{"compound": "GaP(110) with a NbPt2 overlayer", "method": "r²SCAN", "interface energy [J/m²]": 1.08}
{"compound": "Si(111) with a Ti5Si3 overlayer, with segregated La", "method": "r²SCAN", "interface energy [J/m²]": 0.82}
{"compound": "ZnSe(001) with a Ta overlayer", "method": "r²SCAN", "interface energy [J/m²]": 0.68}
{"compound": "VSi2 on Si(110), with segregated B", "method": "r²SCAN", "interface energy [J/m²]": 1.64}
{"compound": "Si(111) with a NiSi overlayer, with segregated N", "method": "r²SCAN", "interface energy [J/m²]": 0.88}
{"compound": "6H-SiC(000-1) with a Nb overlayer", "method": "r²SCAN", "interface energy [J/m²]": 0.61}
{"compound": "ZnS(001) with a HfIr3 overlayer", "method": "r²SCAN", "interface energy [J/m²]": 1.12}
{"compound": "Ge(111) with a Ti3SiC2 overlayer", "method": "r²SCAN", "interface energy [J/m²]": -0.90}
{"compound": "CdS(0001) with a HfGe2 overlayer", "method": "r²SCAN", "interface energy [J/m²]": -0.48}
{"compound": "6H-SiC(000-1) with an In overlayer", "method": "r²SCAN", "interface energy [J/m²]": 1.48}
{"compound": "ZnS(110) with a Ti3Cu4 overlayer", "method": "r²SCAN", "interface energy [J/m²]": -0.87}
{"compound": "Si(111) with a C49-TiSi2 overlayer, with segregated Sb", "method": "r²SCAN", "interface energy [J/m²]": 1.40}
{"compound": "β-Ga2O3(-201) with a Ta2Ni overlayer", "method": "r²SCAN", "interface energy [J/m²]": -1.70}
{"compound": "AlN(0001) with a LaRh3 overlayer", "method": "r²SCAN", "interface energy [J/m²]": 1.66}
{"compound": "β-Ga2O3(001) with an YIr overlayer", "method": "r²SCAN", "interface energy [J/m²]": -2.52}
{"compound": "ScRh3 on GaN(10-10)", "method": "r²SCAN", "interface energy [J/m²]": 1.20}